According to GGA-PBEsol, VMn3Se6 [R3] (remark: not the ground state; doubtful) has a lattice constant a of 6.133 Å and a lattice constant c of 16.45 Å.